Computed values

With DFT (r2SCAN), we obtain for calcium at the Σ5 (001) twist grain boundary in body-centered cubic molybdenum (substituting for Mo 1.7 Å from the boundary plane, one solute atom per 0.99 nm²) (remark: this method missed its lab check) a segregation energy from a substitutional site in bulk Mo (negative if bound) of -0.95 eV.